Computed values

amorphous HfO2 with 6.7 OH/nm², bis(ethylcyclopentadienyl)ruthenium adsorbed on a full inhibitor layer of (dimethylamino)trimethylsilane (bound by SiMe3(NMe2) + H* → SiC3H9* + C2H7N; 2.5 per nm²), less one molecule per cell,, A = 1.19 nm² per cell by transition-state theory on r2SCAN+rVV10 (remark: not checked against measurements; one patch of a glass that a learned potential made; with estimated vibrations) -> Ea(molecular desorption, 250 °C) in the Arrhenius rate law 0.94 eV, base-10 logarithm of the Arrhenius A factor for non-dissociative desorption in s⁻¹ at 250 °C 18.2, log10 of the first-order rate constant for molecular desorption in s⁻¹ at 150 °C 7.0, log10 of the first-order rate constant for molecular desorption in s⁻¹ at 250 °C 9.2, log10 of the first-order rate constant for molecular desorption in s⁻¹ at 350 °C 10.6
amorphous Al2O3 with 7.2 OH per nm², tricarbonyl(cycloheptatriene)molybdenum adsorbed on a full inhibitor layer of butylphosphonic acid (bound by BuPO3H2 + OH* → PC4H10O3* + H2O; 5.4 per nm²), less one molecule per cell,, 1.11 nm² cell by transition-state theory on ωB97M-V//r2SCAN+rVV10 (remark: not checked against measurements; one patch of a glass that a learned potential made; the reference layer relaxed to a lower form; the slab has a lower form; with estimated vibrations) -> Ea(molecular desorption, 250 °C) in the Arrhenius rate law 0.76 eV, log10 of the first-order rate constant for molecular desorption in s⁻¹ at 150 °C 8.9, log10 of the first-order rate constant for molecular desorption in s⁻¹ at 250 °C 10.7, log10 of the first-order rate constant for molecular desorption in s⁻¹ at 350 °C 11.8
clean ruthenium (0001) surface, trichloro(cyclopentadienyl)hafnium adsorbed on a full inhibitor layer of acetylacetone (enol) (bound by Hacac → C5H7O2* + ½ H2; 2.5 per nm²), A = 1.57 nm² per cell by transition-state theory on rev-vdW-DF2//r2SCAN+rVV10 (remark: not checked against measurements; with estimated vibrations) -> Ea(molecular desorption, 250 °C) in the Arrhenius rate law 0.53 eV, log10 of the first-order rate constant for molecular desorption in s⁻¹ at 150 °C 11.5, log10 of the first-order rate constant for molecular desorption in s⁻¹ at 250 °C 12.7
NiSi(010) without adsorbates, in the Pnma convention that takes b as the shortest axis, tricarbonyl(trimethylenemethane)ruthenium adsorbed, A = 1.13 nm² per cell by transition-state theory on optB88-vdW//r2SCAN+rVV10 (remark: not checked against measurements; a lower, reacted state exists; the adsorbed molecule has a nearly broken bond; the slab has a lower form) -> Ea(molecular desorption, 250 °C) in the Arrhenius rate law 1.55 eV, log10 of the first-order rate constant for molecular desorption in s⁻¹ at 150 °C 1.0, log10 of the first-order rate constant for molecular desorption in s⁻¹ at 250 °C 4.6, log10 of the first-order rate constant for molecular desorption in s⁻¹ at 350 °C 7.0, log10 of the first-order rate constant for molecular desorption in s⁻¹ at 450 °C 8.7
clean tungsten (110) surface, (cyclopentadienyl)tris(dimethylamido)hafnium adsorbed on a full inhibitor layer of iodoethane (bound by EtI → C2H4* + I* + ½ H2; 2.7 per nm²), less one molecule per cell,, A = 1.48 nm² per cell by transition-state theory on r2SCAN+rVV10 (remark: not checked against measurements; the inhibitors move aside, over an unknown barrier; the reference layer relaxed to a lower form; with estimated vibrations) -> Ea(molecular desorption, 250 °C) in the Arrhenius rate law 1.41 eV, base-10 logarithm of the Arrhenius A factor for non-dissociative desorption in s⁻¹ at 250 °C 24.0, log10 of the first-order rate constant for molecular desorption in s⁻¹ at 150 °C 7.2, log10 of the first-order rate constant for molecular desorption in s⁻¹ at 250 °C 10.4, log10 of the first-order rate constant for molecular desorption in s⁻¹ at 350 °C 12.6
clean molybdenum (110) surface, MoO2Br2 adsorbed on a full inhibitor layer of acetylacetone (enol) (bound by Hacac → C5H7O2* + ½ H2; 3.3 per nm²), less one molecule per cell,, A = 1.54 nm² per cell by transition-state theory on optB88-vdW//r2SCAN+rVV10 (remark: not checked against measurements; with estimated vibrations) -> Ea(molecular desorption, 400 °C) in the Arrhenius rate law 3.83 eV, log10 of the first-order rate constant for molecular desorption in s⁻¹ at 250 °C -18.7, log10 of the first-order rate constant for molecular desorption in s⁻¹ at 400 °C -10.5, log10 of the first-order rate constant for molecular desorption in s⁻¹ at 550 °C -5.3
dried amorphous SiO2 surface exposing strained Si sites (free OH density 1.4 nm⁻²), MoO2Cl2 adsorbed on a full inhibitor layer of aniline (bound by aniline → C6H6N* + H*; 1.4 per nm²), A = 1.45 nm² per cell by transition-state theory on HSE06-D3(BJ)//r2SCAN+rVV10 (remark: not checked against measurements; one patch of a glass that a learned potential made; the slab has a lower form; with estimated vibrations) -> Ea(molecular desorption, 400 °C) in the Arrhenius rate law 0.74 eV, log10 of the first-order rate constant for molecular desorption in s⁻¹ at 250 °C 11.2, log10 of the first-order rate constant for molecular desorption in s⁻¹ at 400 °C 12.8
amorphous Ta2O5 with 4.7 OH/nm², MoF6 adsorbed, A = 1.27 nm² per cell by transition-state theory on r2SCAN+rVV10 (remark: not checked against measurements; includes a surface proton's move; one patch of a glass that a learned potential made; the slab has a lower form) -> Ea(molecular desorption, 250 °C) in the Arrhenius rate law 1.54 eV, base-10 logarithm of the Arrhenius A factor for non-dissociative desorption in s⁻¹ at 250 °C 18.0, log10 of the first-order rate constant for molecular desorption in s⁻¹ at 150 °C -0.4, log10 of the first-order rate constant for molecular desorption in s⁻¹ at 250 °C 3.1, log10 of the first-order rate constant for molecular desorption in s⁻¹ at 350 °C 5.5, log10 of the first-order rate constant for molecular desorption in s⁻¹ at 450 °C 7.2
NH2/NH-terminated amorphous Si3N4 (4.3 NH2/nm², 4.3 NH/nm²), ethanethiol adsorbed, A = 1.16 nm² per cell by transition-state theory on rev-vdW-DF2//r2SCAN+rVV10 (remark: not checked against measurements; one patch of a glass that a learned potential made; the slab has a lower form) -> Ea(molecular desorption, 250 °C) in the Arrhenius rate law 0.52 eV, log10 of the first-order rate constant for molecular desorption in s⁻¹ at 150 °C 10.3, log10 of the first-order rate constant for molecular desorption in s⁻¹ at 250 °C 11.5, log10 of the first-order rate constant for molecular desorption in s⁻¹ at 350 °C 12.3, log10 of the first-order rate constant for molecular desorption in s⁻¹ at 450 °C 12.8
amorphous MoO3 with 4.1 OH per nm² (a model of molybdenum's native oxide), H2O adsorbed on a full inhibitor layer of aniline (bound by aniline + OH* → C6H6N* + H2O; 2.7 per nm²), 1.46 nm² cell by transition-state theory on optB88-vdW//r2SCAN+rVV10 (remark: r2SCAN+rVV10 missed its lab check on layers' densities and losses; one patch of a glass that a learned potential made) -> Ea(molecular desorption, 250 °C) in the Arrhenius rate law 0.42 eV, log10 of the first-order rate constant for molecular desorption in s⁻¹ at 150 °C 11.4, log10 of the first-order rate constant for molecular desorption in s⁻¹ at 250 °C 12.3, log10 of the first-order rate constant for molecular desorption in s⁻¹ at 350 °C 13.0
bare Cu(111), trimethylaluminium adsorbed on a full inhibitor layer of acetic acid (bound by AcOH → C2H3O2* + ½ H2; 6.7 per nm²), less one molecule per cell,, 1.48 nm² cell by transition-state theory on r2SCAN+rVV10 (remark: not checked against measurements; the inhibitors move aside, over an unknown barrier; with estimated vibrations) -> Ea(molecular desorption, 250 °C) in the Arrhenius rate law 1.22 eV, base-10 logarithm of the Arrhenius A factor for non-dissociative desorption in s⁻¹ at 250 °C 17.4, log10 of the first-order rate constant for molecular desorption in s⁻¹ at 150 °C 2.8, log10 of the first-order rate constant for molecular desorption in s⁻¹ at 250 °C 5.6, log10 of the first-order rate constant for molecular desorption in s⁻¹ at 350 °C 7.5
non-crystalline RuO2 skin on Ru(0001) carrying 3.8 OH groups per nm² (native oxide of ruthenium, modelled), tricarbonyl(trimethylenemethane)ruthenium adsorbed on a full inhibitor layer of acetic acid (bound by AcOH + OH* → C2H3O2* + H2O; 3.8 per nm²), A = 1.57 nm² per cell by transition-state theory on optB88-vdW//r2SCAN+rVV10 (remark: not checked against measurements; its electronic state is in doubt; one patch of a glass that a learned potential made; with estimated vibrations) -> Ea(molecular desorption, 250 °C) in the Arrhenius rate law 0.90 eV, log10 of the first-order rate constant for molecular desorption in s⁻¹ at 150 °C 6.8, log10 of the first-order rate constant for molecular desorption in s⁻¹ at 250 °C 8.9, log10 of the first-order rate constant for molecular desorption in s⁻¹ at 350 °C 10.3
clean cobalt (0001) surface, MoO2Cl2 adsorbed on a full inhibitor layer of butanethiol (bound by BuSH → C4H9S* + ½ H2; 6.1 per nm²), less one molecule per cell,, A = 1.47 nm² per cell by transition-state theory on optB88-vdW//r2SCAN+rVV10 (remark: not checked against measurements; with estimated vibrations) -> Ea(molecular desorption, 400 °C) in the Arrhenius rate law 1.71 eV, log10 of the first-order rate constant for molecular desorption in s⁻¹ at 250 °C 0.7, log10 of the first-order rate constant for molecular desorption in s⁻¹ at 400 °C 4.4, log10 of the first-order rate constant for molecular desorption in s⁻¹ at 550 °C 6.7
clean TiN(100) surface, bis(cyclopentadienyl)ruthenium adsorbed on a full inhibitor layer of trimethoxy(propyl)silane (bound by Si(nPr)(OMe)3 → SiC5H13O2* + CH3O*; 1.7 per nm²), less one molecule per cell,, A = 1.78 nm² per cell by transition-state theory on optB88-vdW//r2SCAN+rVV10 (remark: not checked against measurements; with estimated vibrations) -> Ea(molecular desorption, 250 °C) in the Arrhenius rate law 0.92 eV, log10 of the first-order rate constant for molecular desorption in s⁻¹ at 150 °C 5.3, log10 of the first-order rate constant for molecular desorption in s⁻¹ at 250 °C 7.5, log10 of the first-order rate constant for molecular desorption in s⁻¹ at 350 °C 8.9
amorphous WO3 with 4.1 OH per nm² (a model of tungsten's native oxide), MoO2Cl2 adsorbed, 1.46 nm² cell by transition-state theory on ωB97M-V//r2SCAN+rVV10 (remark: not checked against measurements; one patch of a glass that a learned potential made) -> Ea(molecular desorption, 250 °C) in the Arrhenius rate law 0.72 eV, log10 of the first-order rate constant for molecular desorption in s⁻¹ at 150 °C 8.4, log10 of the first-order rate constant for molecular desorption in s⁻¹ at 250 °C 10.0, log10 of the first-order rate constant for molecular desorption in s⁻¹ at 350 °C 11.1, log10 of the first-order rate constant for molecular desorption in s⁻¹ at 450 °C 11.9
clean platinum (111) surface, (1-ethyl-1,4-cyclohexadiene)(ethylbenzene)ruthenium adsorbed, A = 1.07 nm² per cell by transition-state theory on optB88-vdW//r2SCAN+rVV10 (remark: not checked against measurements; crowded by its periodic images; its electronic state is in doubt; the adsorbed molecule has a nearly broken bond) -> Ea(molecular desorption, 250 °C) in the Arrhenius rate law 3.00 eV, log10 of the first-order rate constant for molecular desorption in s⁻¹ at 150 °C -15.3, log10 of the first-order rate constant for molecular desorption in s⁻¹ at 250 °C -8.5, log10 of the first-order rate constant for molecular desorption in s⁻¹ at 350 °C -3.9, log10 of the first-order rate constant for molecular desorption in s⁻¹ at 450 °C -0.5
clean C54-TiSi2(001), HfCl4 adsorbed on a full inhibitor layer of butanal (bound by butanal → C4H7O* + H*; 3.8 per nm²), A = 1.57 nm² per cell by transition-state theory on rev-vdW-DF2//r2SCAN+rVV10 (remark: not checked against measurements; the inhibitors move aside, over an unknown barrier; the slab has a lower form; with estimated vibrations) -> Ea(molecular desorption, 250 °C) in the Arrhenius rate law 1.24 eV, log10 of the first-order rate constant for molecular desorption in s⁻¹ at 150 °C 2.8, log10 of the first-order rate constant for molecular desorption in s⁻¹ at 250 °C 5.7, log10 of the first-order rate constant for molecular desorption in s⁻¹ at 350 °C 7.6
amorphous TiO2 with 4.1 OH/nm², tetrakis(dimethylamido)titanium adsorbed, A = 1.46 nm² per cell by transition-state theory on HSE06-D3(BJ)//r2SCAN+rVV10 (remark: not checked against measurements; one patch of a glass that a learned potential made) -> Ea(molecular desorption, 250 °C) in the Arrhenius rate law 1.73 eV, log10 of the first-order rate constant for molecular desorption in s⁻¹ at 150 °C 3.7, log10 of the first-order rate constant for molecular desorption in s⁻¹ at 250 °C 7.7, log10 of the first-order rate constant for molecular desorption in s⁻¹ at 350 °C 10.3, log10 of the first-order rate constant for molecular desorption in s⁻¹ at 450 °C 12.2